Crystal & Symmetry & Case & Theory & Surface energy σ [J/m²] \\
\hline
Co2TiGa & Fm-3m & (111) surface & r²SCAN & 2.7 \\
Mg2Pt3Sn2 & R3m & (11-20) surface & r²SCAN & 0.9 \\
tetragonal Ag6Li3Mg(0 0 1) slab & P4mm & - & r²SCAN & 0.8 \\
triclinic Mo11OsSi24(0 2 -1) slab & P1 & - & r²SCAN & 1.8 \\